Computed values

carbon in Fd-3m, Al on a lattice site, charge 0, spin 1/2, about C3v symmetry, nucleus: C with 4 C at 1.53 to 1.55 Å, 2.34 Å from the atom with the most spin, mean of 3 alike; PBEsol on HSE06 geometries; isotropic ¹³C hyperfine coupling a: 13.0 MHz; axial ¹³C hyperfine coupling b (A∥ = a + 2b): 4.87 MHz; net spin on the atom (in its Voronoi cell): 0.034 electrons
4H-carborundum in P6_3mc, substitutional N impurity at the C site paired with the Si vacancy, 4H polytype, charge -1, spin 1, on the hexagonal site of C and the quasi-cubic site of Si, about Cs symmetry, nucleus: C with 3 Si at 1.82 to 1.83 Å, 3.31 Å from the atom with the most spin; DFT-HSE06; isotropic ¹³C hyperfine coupling a: 67.1 MHz; axial ¹³C hyperfine coupling b (A∥ = a + 2b): 20.8 MHz; net spin on the atom (in its Voronoi cell): 0.480 electrons; net s spin on the atom (in its PAW sphere): 0.027 electrons; net p spin on the atom (in its PAW sphere): 0.240 electrons